{"compound": "Zr2TaMoC4", "space_group": "R3m", "system": "(11-20) surface, 8.0 Å film", "method": "r2SCAN", "density of states within about 0.2 eV of the Fermi level [states/eV per atom]": 0.303}
{"compound": "RhCoNiAl3 (110)", "space_group": "#99", "system": "6.2 Å slab", "method": "BEEF-vdW", "magnetic moment [μB per atom]": 0.02}
{"compound": "MnRhTe", "system": "(110)-cut slab, with a thickness of about 11 Å, orientation given in the ordered crystal's own axes", "method": "PBEsol", "lattice constant a [Å]": 4.285, "lattice constant b [Å]": 6.060, "mean distance to the nearest neighbour [Å]": 2.559, "height between the outermost atoms [Å]": 8.871}
{"compound": "CaAg2Zn2", "space_group": "#139", "method": "PBEsol", "remark": "without LO-TO splitting", "highest zone-center phonon [cm⁻¹]": 217}